Computed values

Compound	Symmetry	Case	Method	Remark	Initial-state Zr 3d core-level binding energy shift relative to the pristine crystal for an atom 2.8 Å from the defect center [eV]	Initial-state Hf 4f core-level binding energy shift relative to the pristine crystal for an atom 3.1 Å from the defect center [eV]	Initial-state Zr 3d core-level binding energy shift relative to the pristine crystal for an atom 3.4 Å from the defect center [eV]
HZO	Pc	Ta_{Hf}–N_{O} center, ferroelectric orthorhombic phase with alternating (001) planes of Hf and Zr, q = +2, at the O site neighboring 2 Hf at 2.04–2.13 Å and 1 Zr at 2.17 Å	DFT (r2SCAN)	such values missed their lab check, which had only other elements	0.29	0.14	0.23